DFT results

Sc₄In₃N₇ (R3̄m, rhombohedral) | DFT (r2SCAN) | lowest optical phonon at the zone centre (negative if imaginary): 72.60 cm⁻¹ | mean lattice thermal conductivity at 300 K: 10.08 W/(m K) | lattice thermal conductivity across the c axis at 300 K: 11.56 W/(m K) | lattice thermal conductivity along the c axis at 300 K: 7.120 W/(m K) | mean lattice thermal conductivity at 300 K with a single isotope of each element: 10.09 W/(m K)